Q: What does r2SCAN meta-GGA give for InGaZnO4 (R3m) containing 1.4×10²¹ cm⁻³ of Zr_Zn defects (11.1% of Zn sites) (gallium and zinc occupying different crystal layers, neutral dopant superlattice, r2SCAN cell parameters of the undoped host, SOC excluded) (remark: not checked against measurements)?
A: The Fermi energy measured from the bottom of the conduction band for rigid filling of the undoped host bands with as many electrons is 1.875 eV and the N(EF) of the undoped host with rigid bands filled to the same electron concentration is 3.1e+21 per eV per cm³.

Task: estimate the DD-RSH-CAM result for interstitial O in zinc-blende GaP [F-43m].
Answer: shortest O–P bond length, q = 0 1.57 Å and shortest O–Ga bond length, q = -2 2.03 Å

Q: What does r2SCAN meta-GGA give for an In-on-Si substitution (In(Si)) in 3C-SiC?
A: The QTAIM charge of the In atom with the defect in the -1 charge state is 1.24 e.

Task: estimate the scalar-relativistic PBE0 result for an isolated He⁰–Ag⁰ atom pair (zero of energy at infinitely separated atoms, lowest electronic state obtained) (remark: not checked against measurements).
Answer: interaction potential at an internuclear distance of 2.2 Å 0.286 eV, interaction potential at an internuclear distance of 2.4 Å 0.172 eV, interaction potential at an internuclear distance of 2.6 Å 0.102 eV and interaction potential at an internuclear distance of 2.8 Å 0.059 eV

Task: estimate the rev-vdW-DF2 result for the elementary step CH3OH* → CH3O* + H* at the Co/Si-terminated (110) surface of CoSi2.
Answer: breaking O-H bond distance at the TS 1.27 Å, ν‡ (magnitude of the imaginary frequency, fixed slab) 1229 1/cm, total net Bader charge of the adsorbed species in the TS geometry -0.42 e and ZPE correction to Ea,fwd -0.20 eV

Q: What does transition-state theory on rev-vdW-DF2//r2SCAN+rVV10 give for the reaction Si-H* + AsH3 → Si-AsH2* + H2 on H-terminated Si0.5Ge0.5(100)-(2×1) (one H per dimer atom) (lateral cell area 1.22 nm², under 10 Pa of gas) (remark: this method missed its lab check on sticking probabilities; one random arrangement of the alloy; with estimated vibrations)?
A: The common logarithm of the net per-site reaction rate in s⁻¹ at 150 °C, competition from other reactions ignored is -18.3, the common logarithm of the net per-site reaction rate in s⁻¹ at 250 °C, competition from other reactions ignored is -14.5, the common logarithm of the net per-site reaction rate in s⁻¹ at 350 °C, competition from other reactions ignored is -11.9 and the common logarithm of the net per-site reaction rate in s⁻¹ at 450 °C, competition from other reactions ignored is -9.9.

Q: What does DFT-LDA give for Cr-doped monoclinic ZrO2 (P21/c) with Cr on 12.5% of cation sites and charge-compensating vacancies on 3.12% of O sites (fully relaxed, single Zr28Cr4O62 SQS) (remark: not checked against measurements)?
A: The E − E_Pca2_1 is -45.7 meV per formula unit.

Task: estimate the B2GP-PLYP-D3(BJ)//ωB97X-D3(BJ) result for gaseous HfMeCl (name: chloro(methyl)hafnium) (remark: not checked against measurements).
Answer: ionisation energy (vertical) 7.21 eV, adiabatic ionization energy (AIE) 6.86 eV, EA_v 0.70 eV, AEA 0.84 eV and anion VDE 1.04 eV

Task: estimate the r2SCAN on r2SCAN+rVV10 geometries result for a Cl atom (bonded to Mo; Cl-Mo 2.26 Å) of intact adsorbed MoCl5 on O(2×1)/Mo(110) with threefold-hollow adsorption at θ_O = 0.5 (adsorbate coverage of 0.89 per nm²) (remark: partly dissociated, with a bond stretched by over 18%; at best metastable, as a reacted form is lower).
Answer: Bader charge on Cl in the ground state -0.46 e

Task: estimate the binary-encounter-Bethe (BEB) theory on Hartree-Fock orbitals with an ωB97M-V threshold result for gaseous AlMe(OMe) (name: methoxo(methyl)aluminium) (remark: not checked against measurements).
Answer: electron-impact ionisation rate coefficient for Maxwellian electrons at kT = 2 eV 6.8e-16 m³/s, electron-impact ionisation rate coefficient for Maxwellian electrons at kT = 3 eV 3.6e-15 m³/s, electron-impact ionisation rate coefficient for Maxwellian electrons at kT = 5 eV 1.8e-14 m³/s and electron-impact ionisation rate coefficient for Maxwellian electrons at kT = 10 eV 8e-14 m³/s

Q: What does PBEsol ΔSCF on r2SCAN+rVV10 geometries give for an N atom (in C3H12HfN3; bonded to 2 C and Hf) of the adsorbed product of the step N-Hf(NH2)(NEtMe)2* + NH3 → N-Hf(NH2)2(NEtMe)* + HNEtMe (earlier: Hf(NEtMe)4 binds at N-H and loses NEtMe as HNEtMe, then NH3 replaces the grafted group's NEtMe with NH2, releasing HNEtMe) on β-Si3N4(0001) with 6.0 NH2 and 6.0 NH per nm² (coverage 0.67 per nm²) (remark: not checked against measurements; the product may have lower forms)?
A: The N 1s core-level shift relative to N bonded to 2 C and one Hf in gas-phase Hf(NEtMe)4 is -1.32 eV.

Task: estimate the r2SCAN meta-GGA result for wurtzite Al0.83Sc0.17N containing 8.33 at.% gallium relative to total cations (zero external stress, single Al36Sc8Ga4N48 SQS cell, lowest-lying free (unconstrained) switching path found, 48-f.u. cell) (remark: not checked against measurements).
Answer: transition-state energy for polarization switching, relative to the initial polar state 75.4 meV per formula unit

Task: estimate the r2SCAN meta-GGA result for an O atom (bonded to 3 In and 1 Ga; 3.01 Å from the defect) at an O vacancy (charge 0; the missing O was bonded to 2 Ga and 1 Zn; nearest metals Ga at 2.3 Å, Zn at 2.7 Å, Ga at 3.1 Å, Ga at 3.2 Å and Zn at 3.5 Å) in amorphous InGaZnO4 (remark: not checked against measurements; a learned potential made the glass; includes a lasting rearrangement of the glass; with the core hole its sign may differ).
Answer: initial-state oxygen 1s core-electron binding energy minus its mean value in the film without defects 0.34 eV and initial-state contribution to the O 1s binding energy shift, referenced to the same atom with no defect present 0.42 eV

Task: estimate the transition-state theory on HSE06-D3(BJ)//r2SCAN+rVV10 result for the reaction butanal → butanal* (bound by its C and its O) on Cu2O(100) model of the Cu native oxide, with 5.6 bridging OH sites per nm² (lateral cell area 1.43 nm², under 10 Pa of gas) (remark: r2SCAN+rVV10 missed its lab check on sticking probabilities; the product can fall back, so it assumes a further step that takes 1 s).
Answer: common logarithm of the net per-site reaction rate in s⁻¹ at 150 °C, competition from other reactions ignored -5.4, common logarithm of the net per-site reaction rate in s⁻¹ at 250 °C, competition from other reactions ignored -6.6, common logarithm of the net per-site reaction rate in s⁻¹ at 350 °C, competition from other reactions ignored -7.8 and common logarithm of the net per-site reaction rate in s⁻¹ at 450 °C, competition from other reactions ignored -8.8

Q: What does transition-state theory on HSE06-D3(BJ)//r2SCAN+rVV10 give for the reaction O-MoCl4* + N2H4 → O-MoCl3(NHNH2)* + HCl (co-reactant's ligand exchange; following O-H* + MoCl5 → O-MoCl4* + HCl; the grafted Mo is bonded to one O of the surface) on α-cristobalite SiO2(101) with 4.9 single silanols per nm² (1.63 nm² cell) (remark: r2SCAN+rVV10 missed its lab check on barriers; a lower path may exist)?
A: The log10(rate/s⁻¹) per free site from the gas at 1 Torr, 400 °C is 1.4, the log k (base 10, s⁻¹) referenced to the adsorbed state, T = 100 °C is -5.7, the log k (base 10, s⁻¹) referenced to the adsorbed state, T = 200 °C is -1.9, the log k (base 10, s⁻¹) referenced to the adsorbed state, T = 300 °C is 0.6 and the log k (base 10, s⁻¹) referenced to the adsorbed state, T = 400 °C is 2.3.

Task: estimate the TASK on r2SCAN geometries result for the inversion boundary (IDB* model) with (10-10) boundary plane in InN [P63mc] (2% in-plane biaxial tension (strain), periodic images 30 Å apart) (remark: not checked against measurements).
Answer: calculated reference band gap, defect-free bulk 0.385 eV

Task: estimate the transition-state theory on r2SCAN+rVV10 result for tricarbonyl(1,3-cyclohexadiene)ruthenium adsorbed on a full inhibitor layer of (dimethylamino)trimethylsilane (bound by SiMe3(NMe2) → SiC5H14N* + ½ H2; 1.9 per nm²) on clean (0001) facet of Ru (lateral cell area 1.57 nm², under 10 Pa of gas) (remark: not checked against measurements; it binds more strongly between the inhibitors; with estimated vibrations).
Answer: log10(equilibrium coverage) of the molecularly adsorbed species at 250 °C, as a fraction of sites and with reactions neglected -10.0

Q: What does r2SCAN meta-GGA give for polar orthorhombic (Pca21) Hf0.5Zr0.5O2 with Gd on 6.25% of the cation sites and compensating vacancies on 1.56% of the O sites ((001) film at -3% biaxial strain, one quasi-random Hf15Zr15Gd2O63 cell, single domain, axis 1 the long one and 3 along the polarization as counted from fluorite) (remark: not checked against measurements; functionals disagree widely)?
A: The piezoelectric tensor component e33 is -0.53 C/m².

Q: What does optB88-vdW//r2SCAN+rVV10 give for the reaction Hf(NMe2)4 → C8H23HfN4* + H* (by C-H scission; Hf(NMe2)4 = tetrakis(dimethylamido)hafnium) at a full inhibitor layer of acetylacetone (enol) (bound by Hacac → C5H7O2* + ½ H2; 2.7 per nm²) on clean (0001) facet of Co (surface cell area 1.47 nm²) (remark: not checked against measurements; a product has no bond to the surface, and might desorb; the inhibitors move aside, over an unknown barrier)?
A: The energy change of reaction from isolated reactants to adsorbed products is 0.25 eV.

Task: estimate the optB88-vdW//r2SCAN+rVV10 result for the reaction Hf(OtBu)4 → C16H35HfO4* + H* (by C-H scission; Hf(OtBu)4 = tetrakis(tert-butoxo)hafnium) at a full inhibitor layer of butylphosphonic acid (bound by BuPO3H2 → PC4H10O3* + ½ H2; 5.4 per nm²) on clean (111) facet of Cu (surface cell area 1.48 nm²) (remark: not checked against measurements; a surface atom is drawn up, over an unknown barrier; from a constrained structure, not a true saddle).
Answer: TS energy relative to separated reactants 2.21 eV, activation barrier from the adsorbed state 3.12 eV and change in transition-state energy on inhibition, inhibited minus uninhibited, most favourable site on each surface 2.06 eV

Q: What does r2SCAN+rVV10 give for Mo(CO)6 adsorbed on Si(100)-2×1:H, with a single H on every dimer atom (surface cell area 1.18 nm²) (remark: not checked against measurements)?
A: The adsorption energy for molecular (undissociated) adsorption, negative if favorable is -0.41 eV.

Task: estimate the r2SCAN meta-GGA result for magnesium at the coincidence-lattice interface of rhodium (111) with the titanium-terminated (111) face of TiN (areal solute density 1/1.00 nm⁻², commensurate 16:13 surface cells, θ = 13.9°, ε(TiN) = -0.4%, -0.4%) (remark: not checked against measurements; an idealized interface, with no sites tried inside the TiN; the conductor would break within itself first).
Answer: free-surface segregation energy of a solute from a substitutional site in bulk Rh to the TiN fracture surface (negative if bound) 0.58 eV

Q: What does PBE0-D3(BJ) give for the gas-phase reaction BiH2Me → BiH + CH4 (remark: not checked against measurements; spin-orbit coupling is treated only roughly)?
A: The reaction enthalpy at 298 K is -23.9 kJ mol⁻¹ and the ΔS(298 K, 1 bar) for the reaction is 107 J/(mol K).

Task: estimate the r2SCAN meta-GGA result for an O atom (bonded to 3 Ga at 1.85 to 2.03 Å) in amorphous In-Ga oxide (In:Ga = 1:5) (defect-free, quenched sample 2) (remark: such values missed their lab check; a learned potential made the glass).
Answer: C_Q (e²qQ/h) of ¹⁷O 5.62 MHz and asymmetry ηQ of the quadrupole coupling tensor 0.62